With r2SCAN+U+rVV10 and HSE06, we obtain for V2OF7 (space group #8) an elastic constant (C11) of 15.8 GPa, an elastic constant (C12) of 5.7 GPa, an elastic constant (C13) of 5.2 GPa, an elastic constant (C22) of 33.1 GPa, an elastic constant (C23) of 4.7 GPa and an elastic constant (C33) of 11.7 GPa.
Calculations on B2 IrAl with r2SCAN meta-GGA yield a rms displacement along one axis at 298 K (Ir) of 0.052 Å and a rms displacement along one axis at 298 K (Al) of 0.062 Å.
Calculations on kukharenkoite-(La) (Ba2La(CO3)3F) with r2SCAN meta-GGA yield a mean on site force constant (Ba) of 98 N/m, a mean on site force constant (La) of 187 N/m, a mean on site force constant (C) of 894 N/m, a mean on site force constant (O) of 380 N/m and a mean on site force constant (F) of 58 N/m.
Calculations on Ba3Ge5 (space group #63) with r2SCAN meta-GGA yield a resistivity at 300 K (a) of 130 μΩ cm, a resistivity at 300 K (b) of 130 μΩ cm and a resistivity at 300 K (c) of 110 μΩ cm.